First-principles data

Crystal & Symmetry & System & experimental value & Theory & Result \\
\hline
Pt-Cu compound PtCu$_{3}$ & #25 & -2% uniaxial deformation along [010] & unstrained PtCu3 (disordered fcc (A1), Fm-3m): band gap = 0 eV (metallic, no gap) & r2SCAN & computed E$_{gap}$ 0.00 eV \\
Mg$_{4}$Hg$_{2}$STe$_{5}$ & #156 & at 3 gigapascals & - & TM & computed E$_{gap}$ 0.00 eV \\
In2GaPBi2 & I-4m2 & - & - & r2SCAN & V/N 31.8 A^3/atom \\
Ir-Co-Ni compound IrCo$_{2}$Ni$_{2}$ & #12 & - & - & PET-OMat-S (machine-learned potential) & G$_{VRH}$ 101.2 GPa; Hill-averaged Young's modulus 256.6 GPa; ν$_{VRH}$ 0.268; aggregate compressional wave velocity V$_{P}$ 5.127 km/s; isotropic aggregate V$_{S}$ 2.886 km/s; Debye temperature derived from elastic moduli 421.2 K \\
tungsten aluminum carbide W$_{2}$AlC & #194 & +2.25% shear deformation between [11$\bar{2}$0] and [0001] & - & HSE06 & density of states within about 0.2 eV of the Fermi energy 0.417 states/eV per atom; strain energy 3.079 meV atom⁻¹; σ$_{shear}$ 3.266 GPa \\
zirconium titanium molybdenum nitride ZrTi$_{2}$MoN$_{4}$ & #160 & (0001)-plane biaxial strain: -0.5% & - & r2SCAN & perpendicular strain ε$_{⊥}$ along the (0001) normal 0.473 % \\
Hf-Mn compound Hf$_{4}$Mn & #72 & - & - & r2SCAN & computed E$_{gap}$ 0.00 eV \\
Mg2Al2Se3Te2 & P-3m1 & - & - & HSE06+D3 & computed E$_{gap}$ 2.63 eV \\
silver indium antimonide AgIn$_{3}$Sb$_{3}$ & #107 & at 6 gigapascals & - & BEEF-vdW & V/N 24.1 A^3/atom \\
MgZn$_{6}$Se$_{5}$Te$_{2}$ & #160 & (0001)-plane biaxial strain: +1.6% & - & HSE06 & computed lowest direct band-gap energy E$_{dir}$ 1.330 eV \\
sodium calcium iridium hydride NaCaIrH$_{6}$ & #129 & (001)-plane biaxial strain: +1.6% & - & HSE06 & V/N 10.9 A^3/atom \\
MoPt & Pmma & +0.5% uniaxial strain along [100] & - & r2SCAN & computed E$_{gap}$ 0.00 eV \\
Hf$_{2}$VSe$_{4}$Te$_{2}$ & #12 & at 6 gigapascals & - & LDA & net magnetization 0.16 μB/atom \\
lanthanum manganese oxide La$_{2}$Mn$_{2}$O$_{5}$ & #55 & +3% shear deformation between [001] and [010] & - & HSE06 & largest local magnetic moment (spin contribution) 3.988 μB \\
cubic ScPb2TaO6 & Fm-3m & at 3 GPa & - & HSE06 & m$_{e}$* 0.28 m_0 \\
Sr4Au3Sb & I4/mmm & +1% biaxial strain in the (001) plane & - & PBEsol & V/N 28.2 A^3/atom \\
Ca$_{2}$V$_{2}$O$_{6}$F & #1 & - & - & PBE+U & net magnetization 0.00 μB/atom \\
indium gallium aluminum phosphide In$_{2}$GaAlP$_{4}$ & #156 & - & - & PET-OMAD-S (machine-learned potential) & elastic stiffness c44 29.29 GPa; ν$_{VRH}$ 0.292; empirically predicted hardness H$_{V}$ 5.227 GPa; aggregate compressional wave velocity V$_{P}$ 5.361 km/s; isotropic aggregate V$_{S}$ 2.906 km/s; Debye temperature derived from elastic moduli 340.5 K \\
tungsten aluminum oxide WAlO$_{4}$ & #12 & - & - & MGGAC & median energy of optical transitions 6.199 eV \\
Al$_{3}$GaNPAs$_{2}$ & #8 & - & - & HSE06 & computed lowest direct band-gap energy E$_{dir}$ 1.329 eV; median energy of optical transitions 5.459 eV \\
W2CoAl3 & R-3m & - & - & LAK & density of states within about 0.2 eV of the Fermi energy 0.274 states/eV per atom \\
calcium bismuth titanium oxide CaBi$_{2}$TiO$_{6}$ & #146 & at 16 gigapascals & - & LAK & computed lowest direct band-gap energy E$_{dir}$ 3.308 eV \\
CoCu3 & I4/mmm & - & - & LDA & net magnetization 0.31 μB/atom \\
lanthanum platinum germanide La$_{3}$Pt$_{2}$Ge$_{2}$ & #71 & in the La$_{3}$Ni$_{2}$Ge$_{2}$ lattice & - & r2SCAN+rVV10 & computed E$_{gap}$ 0.00 eV \\